Computed values

## inverse trirutile Cr2TeO6
r²SCAN+U results
net magnetic moment: 0.00 μB per atom

## Ca2HfSnO6 (R3)
DFT (r2SCAN) results
net magnetic moment: 0.00 μB per atom

## calcium copper oxide (CaCu2O3) (Pmmn)
r²SCAN+U+rVV10 results
net magnetic moment: 0.00 μB per atom

## Mg2TiVWN5 (P63mc)
DFT (r2SCAN) results
net magnetic moment: 0.00 μB per atom

## HfTaCN (P4/mmm)
DFT (r2SCAN) results
net magnetic moment: 0.00 μB per atom

## LiBaV2Si4O12 (P2_1/m)
r²SCAN+U results
net magnetic moment: 0.00 μB per atom

## NaGaGeAs2 (R3m)
r²SCAN+rVV10 results
net magnetic moment: 0.00 μB per atom

## scandium tungsten carbide (ScW2C3) (R-3m)
DFT (r2SCAN) results
net magnetic moment: 0.00 μB per atom

## Ba2Hf2Ge3O12 (P2_1)
DFT (r2SCAN) results
net magnetic moment: 0.00 μB per atom

## nickel oxide (Ni2O3) (R-3c)
r²SCAN+U results
net magnetic moment: 0.40 μB per atom

## Cs2HgBr3Cl (Pnma)
r²SCAN+rVV10 results
net magnetic moment: 0.00 μB per atom

## yttrium bismuth molybdenum oxide (YBi7Mo4O24) (P1)
DFT (r2SCAN) results
net magnetic moment: 0.00 μB per atom

## BaAgCuSiTe4 (Cc)
DFT (r2SCAN) results
net magnetic moment: 0.00 μB per atom

## Rb8In27Sb19 (C2)
r²SCAN+rVV10 results
net magnetic moment: 0.00 μB per atom

## AgPb2Zn2V3O12 (I4_1/acd)
r²SCAN+U results
net magnetic moment: 0.00 μB per atom

## ruthenium beryllium phosphide (RuBeP) (Pnma)
DFT (PBEsol) results
net magnetic moment: 0.00 μB per atom

## Ba7Hg2Zn4Hf4O21 (I-4m2)
DFT (r2SCAN) results
net magnetic moment: 0.00 μB per atom

## CsTlAg2I4 (P4/mcc)
r²SCAN+rVV10 results
net magnetic moment: 0.00 μB per atom

## Sr8Al4TaNb3O24 (Pm-3m)
hybrid DFT (HSE06) results
net magnetic moment: 0.00 μB per atom

## Ti7NbN8 (Fm-3m)
DFT (r2SCAN) results
net magnetic moment: 0.00 μB per atom

## niobium ruthenium boride (NbRuB2) (Pmc2_1)
DFT (PBEsol) results
net magnetic moment: 0.00 μB per atom

## niobium iridium silicide (Nb6IrSi) (P-4m2)
DFT (r2SCAN) results
net magnetic moment: 0.00 μB per atom

## SrAg3SF (P4/nmm)
DFT (r2SCAN) results
net magnetic moment: 0.00 μB per atom

## Cs2BaGeCl6 (P2_1/c)
r²SCAN+rVV10 results
net magnetic moment: 0.00 μB per atom

## PrNdTe2 (P4/mmm)
r²SCAN+rVV10 results
remark: 4f moments left out
net magnetic moment: 0.00 μB per atom

## NiCr(BO3)2 (R-3)
r²SCAN+U results
net magnetic moment: 0.00 μB per atom

## Li2BiSbSe4 (Imma)
r²SCAN+rVV10 results
net magnetic moment: 0.00 μB per atom

## cesium nickel tungsten oxide (Cs2Ni2W3O12) (P2_13)
DFT (r2SCAN) results
remark: the magnetic order is undecided
net magnetic moment: 0.00 μB per atom

## PaSn4 intermetallic (P4/mmm)
DFT (PBEsol) results
net magnetic moment: 0.00 μB per atom

## Li6Zn2Ta5Sb5O30 (P1)
DFT (r2SCAN) results
net magnetic moment: 0.00 μB per atom

## lutetium bismuth molybdenum oxide (Lu3BiMo2O12) (P2)
r²SCAN+U results
net magnetic moment: 0.00 μB per atom

## KTaWSi4N8 (Pmm2)
DFT (r2SCAN) results
net magnetic moment: 0.00 μB per atom